Calculated properties

| crystal | symmetry | system | functional | remark | result |
|---|---|---|---|---|---|
| AgRbO2 | Pmmm | point defect F_{O}, 1 in 16 | LDA | - | total spin magnetic moment of the cell 1 Bohr magnetons; maximum local spin moment 0.177 Bohr magnetons |
| BaI2O6 | C2/c | Cl substituting for O (site 3 of 3), 1 in 24 | r2SCAN | - | total spin magnetic moment of the cell 1 Bohr magnetons; maximum local spin moment 0.146 Bohr magnetons |
| MoGe5N8 | Pmna | far pair | TPSS | doubtful: the moment doesn't fit the electron count, so bands are partly filled on this k-mesh | total spin magnetic moment of the cell 3.63 Bohr magnetons; maximum local spin moment 1.466 Bohr magnetons |
| In2Ga2Al3P7 | R3m | neutral Ga vacancy (site 2 of 2), 42-atom cell | LDA | doubtful: the moment doesn't fit the electron count, so bands are partly filled on this k-mesh | total spin magnetic moment of the cell 2.109 Bohr magnetons; maximum local spin moment 0.508 Bohr magnetons |
| Mn2Li4Br7Cl | Imm2 | far pair | PBEsol | - | total spin magnetic moment of the cell 20 Bohr magnetons; maximum local spin moment 4.466 Bohr magnetons; E(pair) − E(isolated defects) -0.002 eV |
| ZnNiGeO4 | Cmcm | point defect F_{O} (3-fold site), 12.5% F | PBEsol+U | not the ground state; doubtful: the moment doesn't fit the electron count, so bands are partly filled on this k-mesh | total spin magnetic moment of the cell 3.125 Bohr magnetons; maximum local spin moment 1.755 Bohr magnetons |
| Fe4TaSc | F-43m | point defect Hf_{Ta}, 1 in 4 | PBEsol | doubtful | total spin magnetic moment of the cell 23.09 Bohr magnetons |
| Ru2LaBa3O9 | P6_3/mmc | neutral point defect Ru_{i}, 30-atom cell | HSE03 | - | total spin magnetic moment of the cell 6 Bohr magnetons; maximum local spin moment 1.121 Bohr magnetons |